DFT results

- Ga4Ti2La, (100) surface slab, thickness ≈ 14 Å, indices referred to the ordered cell, Zn substituted for the outermost Ga: HISS theoretical bandgap energy 0.00 eV
- Ga2Fe3 (R-3m, no. 166), (11-20) surface, 8.1 Å thick layer: HSE12 theoretical bandgap energy 0.00 eV
- Zr4SiGeAs2Te4 (I-42m): rev-vdW-DF2 (remark: doubtful: the cells may differ in a second way, such as a distortion that only some of them made, so their differences needn't come from the stated change) enthalpy of mixing ΔH_mix from the P-4m2 end members Zr2GeAsTe2 and Zr2SiAsTe2 9.448 meV atom⁻¹
- AlHfC2 (P4/mmm, no. 123), (110) surface, 11.3 Å thick layer: optB88-vdW DOS near EF (about ±0.2 eV) 0.594 states/eV per atom
- magnesium boron nitride (Mg3BN3) (P4/mmm, no. 123), Sb incorporated on the Mg sublattice (5-fold site), sublattice concentration 1/24: DFT-r2SCAN (remark: doubtful) total spin moment per cell 0.116 Bohr magnetons, largest local magnetic moment (spin contribution) 0.003 Bohr magnetons
- Ru5Hf4Y (P4/mmm, no. 123), (110) surface, 9.1 Å thick layer: HISS work function 4.21 eV
- hexagonal InGaO3 (P63/mmc): r²SCAN0 theoretical maximum gap around the Fermi energy 4.375 eV, theoretical HOMO-LUMO gap 4.375 eV [measured: InGaO3 (β-Ga2O3 type, C2/m): band gap 3.3 eV (approximate)]
- dititanium carbide (Ti2C) (I4_1/amd, no. 141): DFT-PBEsol DOS near EF (about ±0.4 eV) 0.518 states/eV per atom